DFT results

hexagonal AuYSi (space group P-6m2) by SevenNet-l3i5 (machine-learned potential) (remark: without LO-TO splitting) -> highest zone-center phonon 302 cm⁻¹